Simulation summary

Formula  Symmetry  System  Method  Largest persistent d-electron local moment in the paramagnet [μ_B]  Maximum short-time (τ = 0) d-shell moment [μ_B]  Quasiparticle mass renormalisation
GdTiO3  Pnma  (001) surface, 5.3 Å film  PBEsol+DMFT  0.450  1.339  1.866